Computed values

At the r2SCAN on HSE06 geometries level, Ba on Hf's site next to S on O's site in monoclinic HfO2 (space group P21/c) (charge +1, spin 1/2, on the O site with 3 Hf at a mean 2.08 Å, about C1 symmetry, nucleus: S with 2 O at 1.66 to 2.02 Å, 3 Hf at 2.48 to 3.21 Å and 1 Ba at 2.84 Å, part of the defect and with the most spin) (remark: this charge is never the stable one; the isotropic part lacks core polarization) shows an isotropic hyperfine parameter a for ³³S of 221 MHz and a dipolar part T of the ³³S hyperfine tensor (A∥ = A_iso + 2T) of 50.5 MHz.
According to r2SCAN on HSE06 geometries, the (Zn_Si–S_Si) defect complex in elemental silicon (charge +1, spin 1/2, about Cs symmetry, nucleus: S with 3 Si at 2.34 to 2.35 Å and 1 Zn at 2.59 Å, part of the defect, 4.03 Å from the atom with the most spin) (remark: probably depends on the cell's size; the isotropic part lacks core polarization) has an isotropic hyperfine parameter a for ³³S of -0.10 MHz and a dipolar part T of the ³³S hyperfine tensor (A∥ = A_iso + 2T) of 0.58 MHz.
According to PBEsol on HSE06 geometries, Fe on Ga's site next to S on N's site in wurtzite GaN (space group P63mc) (charge +1, spin 5/2, about C3v symmetry, nucleus: S with 3 Ga at 2.26 Å and 1 Fe at 2.29 Å, part of the defect, 2.29 Å from the atom with the most spin) (remark: the isotropic part lacks core polarization) has an isotropic hyperfine parameter a for ³³S of 12.0 MHz and a dipolar part T of the ³³S hyperfine tensor (A∥ = A_iso + 2T) of 2.05 MHz.